Simulation summary

Formula	Symmetry	Functional	Remark	ΔH_f [eV per atom]
TaNbV	Imma	LDA	-	0.05
Zn2GaAl3O8	R-3m	LDA	doubtful: it includes the strain energy of another functional's geometry	-2.73
Ta₆Ge₂P	P6̄2m	HSE	doubtful: it includes the strain energy of another functional's geometry	-0.54
SrCdAsI	R-3m	r2SCAN+rVV10	doubtful: it includes the strain energy of another functional's geometry	-1.29